Simulation summary

- thermal ALD of Cu on Cu(111) from [CuCl]3, then N2H4, doses: 10 Pa for 2 s then 100 Pa for 10 s, with 5 s purges: a mean-field microkinetic model on RPBE//rev-vdW-DF2 (worse than guessing on published processes) (remark: this model missed its lab check; growth may be false or begin too cold, as the functionals may put it too far downhill; no growth of Cu; that may be false, as this functional puts deposition too far uphill) net growth per cycle (GPC) of Cu at 100 °C 0.00 atoms/nm², net growth per cycle (GPC) of Cu at 200 °C 0.00 atoms/nm², net growth per cycle (GPC) of Cu at 300 °C 0.034 atoms/nm², net growth per cycle (GPC) of Cu at 400 °C 0.038 atoms/nm²